| Compound | Space group | System | Functional | Average displacement of first-nearest-neighbor atoms away from the defect site [angstrom] | Largest atomic shift in the host crystal [angstrom] |
|---|---|---|---|---|---|
| ordered Hf<sub>0.6</sub>Zr<sub>0.4</sub>N | Immm, no. 71 | neutral V<sub>N</sub> (site 2 of 3), calculated in a cell of 30 atoms | GGA-PBEsol | 0.041 | 0.050 |